## Re at the Σ13 (510)[001] symmetric tilt grain boundary in bcc Mo, substituted for Mo where the boundary is most open, one solute atom per 0.76 nm² of grain boundary
DFT-r2SCAN results
remark: this method missed its lab check
segregation energy from substitutional solution in bulk molybdenum (negative when the solute is bound): 0.20 eV

## P at the coincidence boundary between Mo (001) and TiN (001), lowest-energy interstitial position, area per solute 0.79 nm², commensurate at 8:9 surface cells, twist angle of 45°, in-plane strains of -0.7% and -0.7% in TiN
DFT-r2SCAN results
remark: not checked against measurements; an idealized interface, with no sites tried inside the TiN
segregation energy from substitutional solution in bulk molybdenum (negative when the solute is bound): -1.42 eV